{"compound": "GaSe", "system": "2D slab", "method": "PBE+D3(BJ)", "E_form [eV per atom]": -0.5}
{"compound": "LiMg2Mn3O8", "space_group": "R3m", "method": "GGA-PBEsol", "E_form [eV per atom]": -2.2}
{"compound": "rhombohedral ordered Mg0.5Zn0.5Se0.5Te0.5", "space_group": "R3m, no. 160", "method": "PET-OMat-S (machine-learned potential)", "E_form [eV per atom]": -0.8}
{"compound": "orthorhombic Cs2Fe2As2O7", "space_group": "Imm2, no. 44", "method": "PBE+U", "E_form [eV per atom]": -1.8}
{"compound": "hexagonal B3N2As", "space_group": "P-6m2, no. 187", "method": "rev-vdW-DF2", "E_form [eV per atom]": -0.2}
{"compound": "orthorhombic ZrNb3O8", "space_group": "Pmm2, no. 25", "method": "GGA-PBE", "E_form [eV per atom]": -2.7}
{"compound": "trigonal SrZrI2", "space_group": "P-3m1, no. 164", "method": "SevenNet-l3i5 (machine-learned potential)", "E_form [eV per atom]": -0.7}
{"compound": "tetragonal GaSb", "space_group": "P4/mmm, no. 123", "method": "GGA-PBE", "E_form [eV per atom]": 0.1, "lab value": "GaSb (F-43m): formation enthalpy = -41.8 kJ/mol (298 K)"}
{"compound": "rhombohedral Pb5C3Ge2", "space_group": "R3m, no. 160", "method": "MACE-MPA-0 (machine-learned potential)", "E_form [eV per atom]": 0.5}
{"compound": "rhombohedral AgTaO3", "space_group": "R-3c, no. 167", "method": "DFT-LDA", "E_form [eV per atom]": -2.4}
{"compound": "Al4NAs2Sb", "space_group": "Pmm2", "method": "AM05", "remark": "doubtful: it includes the strain energy of another functional's geometry", "E_form [eV per atom]": -0.3}
{"compound": "TiVW2N2", "space_group": "C222", "method": "MS2", "remark": "doubtful: it includes the strain energy of another functional's geometry", "E_form [eV per atom]": -0.7}
{"compound": "tetragonal NiCuHg2", "space_group": "P4/mmm, no. 123", "method": "GGA-PBE", "E_form [eV per atom]": 0.2}
{"compound": "orthorhombic ordered WS1.5Se0.5", "space_group": "Pmn2_1, no. 31", "method": "PBE+D3(BJ)", "E_form [eV per atom]": -0.8}
{"compound": "tetragonal Sr2MnSnO6", "space_group": "I4/m, no. 87", "method": "GGA-PBE", "remark": "doubtful: it includes the strain energy of another functional's geometry", "E_form [eV per atom]": -2.1}
{"compound": "rhombohedral BaY2HfO6", "space_group": "R32, no. 155", "method": "GGA-PBEsol", "E_form [eV per atom]": -3.2}
{"compound": "PrFeGe4", "space_group": "Pmma", "method": "GGA-PBE", "E_form [eV per atom]": -0.3}
{"compound": "rhombohedral ordered Ga0.6Al0.4As", "space_group": "R3m, no. 160", "method": "GGA-PBEsol", "E_form [eV per atom]": -0.4}
{"compound": "trigonal ordered Si1.5Ge0.5C", "space_group": "P3m1, no. 156", "method": "revTPSS", "remark": "doubtful: it includes the strain energy of another functional's geometry", "E_form [eV per atom]": 0.1}
{"compound": "monoclinic Sc2GaY3N6", "space_group": "Cm, no. 8", "method": "GGA-PBEsol", "E_form [eV per atom]": -1.6}
{"compound": "orthorhombic Ho2Sc2Co7Si2", "space_group": "Pbam, no. 55", "method": "GGA-PBE", "E_form [eV per atom]": -0.4}
{"compound": "rhombohedral AgInS2", "space_group": "R-3m, no. 166", "method": "PBE+D3(BJ)", "E_form [eV per atom]": -0.5}
{"compound": "hexagonal Hf3Ta2Al3", "space_group": "P6_3/mcm, no. 193", "method": "MACE-MPA-0 (machine-learned potential)", "E_form [eV per atom]": -0.3}
{"compound": "trigonal Si4C3Ge", "space_group": "P3m1, no. 156", "method": "GGA-PBE", "remark": "doubtful: it includes the strain energy of another functional's geometry", "E_form [eV per atom]": 0.0}